Calculated properties

Formula; Symmetry; System; Functional; Remark; Result; observed
PbZnO₂; P4mm, #99; isolated sheet, 3 layers; HSE06; -; theoretical bandgap energy 1.57 eV; -
MoSSe; P3m1; V substituting for Mo (site 3 of 4), 25% V; r2SCAN; -; "total magnetic moment per cell 0.953 μB; highest spin moment of any atom 0.958 μB"; -
K2PtF6; P-3; neutral H interstitial, 27-atom cell; PBE0@PBE; -; "theoretical widest gap in the density of states around E_F 3.847 eV; theoretical E_gap (HOMO-LUMO) 3.847 eV; total magnetic moment per cell 1 μB; highest spin moment of any atom 0.655 μB"; -
TaIrO4; Pmn21; Sb substituting for Ta, 12.5% Sb; LDA; -; electronic DOS in a window of about ±0.4 eV centered on the Fermi energy 0.301 states/eV per atom; -
hexagonal cadmium telluride (10-10) surface; -; 4.0 Å film; LDA; -; ionization potential (IP) 5.54 eV; CdTe (F-43m): ionisation energy = 5.7 eV
TiMoSi₂; Pmm2, #25; substitutional Ge on the Si site (next to 2 Mo, 6 Si and 4 Ti), 1 in 16; PBEsol; doubtful: it includes the strain energy of another functional's geometry; substitution energy E_sub 0.37 eV; -
BeZnO₂ (110) surface; I-42d, #122; 6.0 Å film; LDA; -; ionization potential (IP) 6.66 eV; -
TaMoC₂; P-6m2, #187; -; r2SCAN; -; electronic DOS in a window of about ±0.4 eV centered on the Fermi energy 0.499 states/eV per atom; -